| Crystal | System | Functional | Remark | O 1s binding energy shift in the initial-state approximation, relative to the O mean in the pristine film [eV] | Initial-state chemical shift of the O 1s XPS binding energy from the same atom's defect-free value [eV] |
|---|---|---|---|---|---|
| InGaZnO$_4$ in the amorphous state | O atom (bonded to 1 In, 2 Ga and 1 Zn; 3.66 Å from the defect) at interstitial H (charge -1; as a hydroxyl; nearest metals Ga at 2.2 Å, Zn at 2.3 Å, Ga at 2.7 Å, Ga at 2.7 Å and In at 3.0 Å) | r2SCAN | not checked against measurements; a learned potential made the glass; metals trap two of the electrons, and in HSE06 such forms are almost never as stable as charge +1; without the cell's charged background, about 0.2 eV higher per unit of positive charge; with the core hole its sign may differ | 0.34 | -0.08 |